Calculated properties

Within SevenNet-l3i5 (machine-learned potential), CaNi<sub>4</sub>Sb<sub>2</sub> (I4/mcm) is found to have a lowest optical phonon frequency at Γ (imaginary shown as negative) of 77.08 cm-1.

Ta<sub>2</sub>Rh<sub>3</sub> (Fdd2) was studied in DFT-PBEsol, where its lowest optical phonon frequency at Γ (imaginary shown as negative) equals 81.37 cm-1.

La2PdNiSb2 (P-6m2) was studied in PET-OMat-S (machine-learned potential), where its lowest optical phonon frequency at Γ (imaginary shown as negative) equals -38.98 cm-1.

ordered Hf<sub>0.5</sub>Ti<sub>0.5</sub>N (P6<sub>3</sub>/mmc) was studied in PET-OMAD-S (machine-learned potential), where its lowest optical phonon frequency at Γ (imaginary shown as negative) equals 80.14 cm-1.

Within PET-OMat-S (machine-learned potential), La<sub>3</sub>Ir<sub>3</sub>Ga<sub>2</sub> (Cmcm) is found to have a lowest optical phonon frequency at Γ (imaginary shown as negative) of 30.07 cm-1.

Within PET-OMat-S (machine-learned potential), Mg<sub>4</sub>ZrZn<sub>5</sub> (P4/mmm) is found to have a lowest optical phonon frequency at Γ (imaginary shown as negative) of 56.98 cm-1.

LaAuZn2Si (Imm2) was studied in DFT-PBEsol, where its lowest optical phonon frequency at Γ (imaginary shown as negative) equals 64.81 cm-1.

Mg5Pt3 (I4/mcm) was studied in PET-OMat-S (machine-learned potential), where its lowest optical phonon frequency at Γ (imaginary shown as negative) equals 12.96 cm-1.

Hf3CuC (Cmcm) was studied in DFT-PBEsol, where its lowest optical phonon frequency at Γ (imaginary shown as negative) equals 71.34 cm-1.

Within DFT-PBEsol, Cd<sub>2</sub>SnS<sub>2</sub>Se (P3m1) is found to have a lowest optical phonon frequency at Γ (imaginary shown as negative) of 67.53 cm-1.

RhNiCu<sub>2</sub> (C2/m) was studied in DFT-PBEsol, where its lowest optical phonon frequency at Γ (imaginary shown as negative) equals 119.0 cm-1.

Within PET-MAD-S 1.6 (machine-learned potential), Ag<sub>7</sub>Cu<sub>3</sub> (P4/mmm) is found to have a lowest optical phonon frequency at Γ (imaginary shown as negative) of 38.06 cm-1.

Within PET-OMAD-S (machine-learned potential), Mg<sub>2</sub>La<sub>3</sub>Ag (P4/mmm) is found to have a lowest optical phonon frequency at Γ (imaginary shown as negative) of 53.61 cm-1.

Ir3Sn4 (R-3m) was studied in PET-OMAD-S (machine-learned potential), where its lowest optical phonon frequency at Γ (imaginary shown as negative) equals 74.00 cm-1.

MgLaZnIn (F-43m) was studied in MACE-MPA-0 (machine-learned potential), where its lowest optical phonon frequency at Γ (imaginary shown as negative) equals 93.38 cm-1.

Within DFT-PBEsol, Co5Pt4 (I4/mmm) is found to have a lowest optical phonon frequency at Γ (imaginary shown as negative) of 91.23 cm-1.

SrPtZn (P6<sub>3</sub>/mmc) was studied in AM05, where its lowest optical phonon frequency at Γ (imaginary shown as negative) equals 62.49 cm-1.

ordered Mg<sub>0.6</sub>Hg<sub>0.4</sub>Se (I-4m2) was studied in DFT-PBEsol, where its lowest optical phonon frequency at Γ (imaginary shown as negative) equals 19.84 cm-1.

Within DFT-PBEsol, MnAgAl<sub>2</sub> (P4/mmm) is found to have a lowest optical phonon frequency at Γ (imaginary shown as negative) of 79.79 cm-1.

FrKCl2 (R-3m) was studied in PBEsol+SOC, where its lowest optical phonon frequency at Γ (imaginary shown as negative) equals 60.35 cm-1.

Within DFT (r2SCAN), Li<sub>2</sub>TeF<sub>6</sub> (P-31m) is found to have a lowest optical phonon frequency at Γ (imaginary shown as negative) of -65.08 cm-1.

Within PET-OMat-S (machine-learned potential), Au<sub>3</sub>Sn<sub>2</sub> (Fdd2) is found to have a lowest optical phonon frequency at Γ (imaginary shown as negative) of 26.39 cm-1.

YRh<sub>4</sub>Ga<sub>2</sub>Al (R-3m) was studied in DFT-PBEsol, where its lowest optical phonon frequency at Γ (imaginary shown as negative) equals 115.6 cm-1.

Ti<sub>2</sub>MoC<sub>3</sub> (Pnma) was studied in PET-OMat-S (machine-learned potential), where its lowest optical phonon frequency at Γ (imaginary shown as negative) equals 113.7 cm-1.

Within DFT-PBEsol, Pb<sub>2</sub>CdS<sub>3</sub> (Imm2) is found to have a lowest optical phonon frequency at Γ (imaginary shown as negative) of 37.19 cm-1.

Within PET-OMat-S (machine-learned potential), ScInZnSe<sub>3</sub> (Cmcm) is found to have a lowest optical phonon frequency at Γ (imaginary shown as negative) of 13.71 cm-1.

RuCuZn<sub>2</sub> (Fm-3m) was studied in PET-OMat-S (machine-learned potential), where its lowest optical phonon frequency at Γ (imaginary shown as negative) equals 153.0 cm-1.

Within DFT-PBEsol, NiAu<sub>2</sub>In (I4/mmm) is found to have a lowest optical phonon frequency at Γ (imaginary shown as negative) of 69.99 cm-1.

VW<sub>2</sub>CN<sub>2</sub> (P-6m2) was studied in DFT-PBEsol, where its lowest optical phonon frequency at Γ (imaginary shown as negative) equals 146.8 cm-1.

Within PET-MAD-S 1.6 (machine-learned potential), Sc<sub>4</sub>ZrN<sub>4</sub> (I4/m) is found to have a lowest optical phonon frequency at Γ (imaginary shown as negative) of 211.4 cm-1.

Within MACE-MPA-0 (machine-learned potential), Fe<sub>3</sub>PtNi<sub>2</sub> (Pmma) is found to have a lowest optical phonon frequency at Γ (imaginary shown as negative) of 78.03 cm-1.

IrNi<sub>5</sub> (C2/m) was studied in MACE-MPA-0 (machine-learned potential), where its lowest optical phonon frequency at Γ (imaginary shown as negative) equals 128.7 cm-1.